We ran LDA on MgScZr₂C (P4/mmm) and found that its N(E) within ~0.2 eV of E_F is 0.664 states/eV per atom.